According to DFT-r2SCAN, a Ga10La2Ni(0 0 1) slab in #139 (half a layer of Ga termination above Ga and La) has a vacuum work function of 4.13 eV.
At the DFT-r2SCAN level, an As2Sc3Te(10-11) slab in #194 (Te (out of AsTe) termination above Sc (out of 3 Sc), Sc, As (out of AsTe), Sc, As, AsTe and 3 Sc) shows a vacuum work function of 3.80 eV.
At the DFT-r2SCAN level, a Co3W(0 0 1) slab in #59 (2 Co termination above Co) shows a vacuum work function of 4.81 eV.
At the DFT-r2SCAN level, the (110) surface of Li4(O2)3 in Cc (ending in LiO over O, O and Li) shows a vacuum work function of 5.10 eV.
According to DFT-r2SCAN, a FeNiSb2Ti2(0001) slab in #160 (Sb termination above Ni) has a vacuum work function of 5.00 eV.
According to DFT-r2SCAN, an ErPdTl(10-10) slab in #189 (half a layer of ErPdTl termination above Tl) has a vacuum work function of 3.88 eV.
At the DFT-r2SCAN level, an Al8Cu4Eu(1 1 0) slab in #139 (EuCu2 termination above 2 Al) shows a vacuum work function of 2.79 eV.
At the DFT-r2SCAN level, a EuNiSi2(0 0 1) slab in #63 (EuNiSi2 termination above EuNiSi2) shows a vacuum work function of 3.81 eV.